[DFT (r2SCAN)] (010)-oriented IrLa4Ru surface in Cmmm, slab thickness = 14.2 Å: mean distance to the nearest neighbour = 2.814 Å, distance between the film's outermost nuclei = 13.17 Å, shortest distance between two atoms = 2.720 Å
[DFT (PBEsol)] BaCuScSe3 in P2_1/m: energy of formation = -1.51 eV/atom
[hybrid DFT (HSE06)] (110)-oriented Au2Pd2V surface in I4/mmm, slab thickness = 7.8 Å: density of states within about 0.2 eV of the Fermi level = 0.441 states/eV per atom
[DFT (r2SCAN)] AlFeMnW in F-43m: volume = 12.3 Å³/atom
[hybrid DFT (HSE06)] C2Mo3Si in P6_3/mmc, substitutional tungsten on the molybdenum site (WMo) (6-fold site), on 1 of 24 sublattice sites (remark: doubtful: the cells may differ in a second way, such as a distortion that only some of them made, so their differences needn't come from the stated change): density of states within about 0.4 eV of the Fermi level = 0.487 states/eV per atom
[DFT (LDA)] c-N4Zr3 in I-43d, substitutional bromine on the nitrogen site (BrN), on 1 of 16 sublattice sites (remark: doubtful: it includes the strain energy of another functional's geometry): substitution energy = 6.30 eV
[rVV10] Br4CrLi in P2/m, two-dimensional (2D) nanosheet, 2-layer: ionization energy = 6.34 eV
[vdW-DF-C09] AuGa2 in I4/mmm, substitutional cadmium on the gallium site (CdGa), 1-in-16 doping, with -1% equibiaxial strain parallel to (001): density of states within about 0.4 eV of the Fermi level = 0.307 states/eV per atom